Calculations on V2TiWS8 [Pmm2] with r2SCAN (remark: doubtful: it includes the strain energy of another functional's geometry) yield a formation enthalpy of -1.1 eV atom⁻¹.
Calculations on Ga2Si2O7 [Fd-3m] with r2SCAN0+SOC yield a theoretical bandgap energy of 4.8 eV.
With SevenNet-l3i5 (machine-learned potential), we obtain for CsNdSe2 [R-3m] (remark: without LO-TO splitting) a maximum zone-center phonon frequency (no LO-TO splitting) of 145 cm^-1.
Calculations on CuGa3P2S2 [P-4m2] with HSE06 yield a lowest optical-branch frequency at the BZ center (negative for an imaginary mode) of 74.93 cm^-1.